Re<sub>4</sub>CoIr in Amm2 by r2SCAN -> mass density 19.85 g/cm3, energy relative to competing phases 73 meV per atom, atomisation energy per atom 7.09 eV/atom, total DOS at the Fermi energy 0.65 per eV per atom
ordered Ba<sub>0.5</sub>Sr<sub>0.5</sub>I<sub>2</sub> in I4<sub>1</sub>/amd by r²SCAN+rVV10 -> calculated minimum direct band gap 3.58 eV
RbFeO<sub>3</sub> in P6<sub>3</sub>/mmc by r²SCAN+U -> calculated minimum direct band gap 1.37 eV
ZrO(CN<sub>2</sub>) in Imm2 by rev-vdW-DF2 -> mass density 3.09 g/cm3, energy relative to competing phases 320 meV per atom